stannite Cu2CdGeS4(103) surface, terminated by S over Ge, from the bulk band edges by HSE06 => E_vac − E_CBM 4.29 eV